Simulation summary

With LDA, we obtain for GeSi3O8 in Immm a computed band gap of 3.78 eV. With r2SCAN, we obtain for strontium ruthenium tin oxide (Sr2RuSnO6) in I4/m (+1.6% uniaxial strain along [001]) a computed band gap of 0.00 eV.